First-principles data

| compound | symmetry | system | functional | ionization energy [eV] |
|---|---|---|---|---|
| RbScCr2O8(0001) slab | P-3m1 | half a layer of Rb termination above O, from the bulk band edges | r²SCAN | 6.33 |
| LiSrBi(101) slab | Pnma | Bi termination above 2 Sr, from the bulk band edges | r²SCAN+rVV10 | 3.10 |
| SrIn2Se4 | Fddd | (001) surface, ending in half a plane of Se over In, In, 4 Se, In, In, 2 Se, 2 Sr, 2 Se, In, In, 4 Se, In, In, 2 Se and 2 Sr, from the bulk band edges | HSE | 6.75 |
| LaCu7O12 | Im-3 | (100) surface, ending in half a plane of O over 2 O and 4 Cu, from the bulk band edges | r²SCAN | 6.51 |
| Li3TaO4(010) slab | Pmn21 | 2 Li termination above 2 O, from the bulk band edges | HSE | 7.55 |
| Ni3O4(111) slab | Cmmm | Ni termination above O, from the bulk band edges | HSE | 6.21 |
| Cd3Se2S(13-3) slab | Cc | Cd3Se2S termination above Cd3Se2S, from the bulk band edges | HSE | 6.38 |
| GeSb2Se4(0001) slab | R-3m | Se termination above Sb, from the bulk band edges | r²SCAN+rVV10 | 4.99 |